Computed values

Compound	Symmetry	Theory	Result
TiAuAl2	#123	HSE06	density of states within about 0.4 eV of the Fermi level 0.367 states/eV per atom; shear modulus (Hill average) 73.10 GPa; Young's modulus (Hill average) 186.0 GPa; elastic constant C11 226.2 GPa; elastic constant C12 102.4 GPa; elastic constant C13 88.94 GPa
ZrNi2Ge3	#139	r2SCAN	density of states within about 0.4 eV of the Fermi level 0.386 states/eV per atom